DFT results

Q: What does HISS give for cubic VMnAl2 (F-43m) (uniaxial strain ε = -2% along [110])?
A: The volume is 12.5 A^3/atom.

Task: estimate the PET-OMAD-S+D3(BJ) (machine-learned potential) result for trigonal Sr2SeI2 (P-3m1).
Answer: min. optical phonon freq. at Γ (imag. as negative) 49.50 1/cm

Q: What does r²SCAN give for Ga2Al3As5 (Cm) (-0.8% uniaxial strain along [100])?
A: The volume is 22.7 A^3/atom.

Q: What does MS2 give for cubic ZrPtIn (F-43m)?
A: The volume is 21.6 A^3/atom.

Task: estimate the GGA-PBEsol result for tetragonal Na2MgSiSe4 (I-42m) (keeping the Na2CdSiSe4 lattice) (remark: without LO-TO splitting).
Answer: top zone-centre optical mode 405 1/cm

Task: estimate the GGA-PBEsol result for trigonal Ni2Cu2Ge (P-3m1).
Answer: incompressibility 156 GPa

Q: What does N12-SX give for YCoC2 (Amm2)?
A: The theoretical band-gap energy is 0.00 eV.

Q: What does HSE give for monoclinic ScInY2N4 (Cm)?
A: The theoretical Eg^dir is 2.313 eV.

Q: What does PET-MAD-S 1.6 (machine-learned potential) give for orthorhombic AlB4N3P2 (Imm2)?
A: The E_form is -0.35 eV atom⁻¹.

Task: estimate the GGA-PBEsol result for rhombohedral Ti2IrN (R-3m).
Answer: electrical resistivity at 300 K 25.4 μΩ-cm

Task: estimate the HSE result for cubic Mo3Bi (Pm-3n).
Answer: theoretical band-gap energy 0.00 eV

Task: estimate the AM05 result for tetragonal Ba2GaO4 (I4/mmm).
Answer: E_form -2.36 eV atom⁻¹